DFT results

Q: What does r2SCAN give for an In atom (neighbours O at 2.01, 2.05, 2.10, 2.14 and 2.49 Å; nearest metal Zn at 2.91 Å; 2.79 Å from the defect) at interstitial H (charge 0; as H on metal; nearest metals In at 2.3 Å, In at 2.5 Å, In at 2.6 Å, Ga at 2.7 Å and In at 2.8 Å) in InGaZnO<sub>4</sub> (amorphous, low density, 4.75 g/cm³) (remark: a learned potential made the glass; the structure isn't a minimum in HSE06; this method's Ga and In couplings were 30 to 70% too small in two measured radicals; the isotropic part lacks core polarization; this form is never the stable one in HSE06)?
A: The isotropic hyperfine constant A<sub>iso</sub> of ¹¹⁵In is -56.1 MHz, the smallest-magnitude principal value of the ¹¹⁵In hyperfine tensor is -54.6 MHz, the principal value of A(¹¹⁵In) with the second-largest magnitude is -56.2 MHz and the largest-magnitude eigenvalue of the In-115 hyperfine matrix is -57.5 MHz.

Q: What does r2SCAN ΔSCF on r2SCAN+rVV10 geometries give for a Hf atom (in C2H8AlHfO3; bonded to 3 O, and to 2 O of the surface) of the adsorbed product of the step Hf-O-H* + AlMe3 → Hf-O-AlMe2* + CH4 (earlier: HfCl4 binds at O-H and loses Cl as HCl, then H2O replaces the grafted group's Cl with OH, releasing HCl (three times)) on OH-terminated α-cristobalite SiO<sub>2</sub>(101) bearing 4.9 single Si–OH groups per square nanometer (coverage 0.61 per nm²) (remark: not checked against measurements; the product may have lower forms; less sure for a transition metal in a compound)?
A: The Hf 4f7/2 binding energy shift relative to Hf bonded to 4 Cl in gas-phase HfCl<sub>4</sub> is -1.34 eV, the initial-state component of the Hf 4f7/2 binding energy shift with respect to Hf coordinated by 4 Cl atoms in gaseous HfCl<sub>4</sub> is -1.05 eV and the final-state component ΔE<sub>final</sub> of the Hf 4f7/2 shift from Hf bonded to 4 Cl in HfCl<sub>4</sub> gas is -0.29 eV.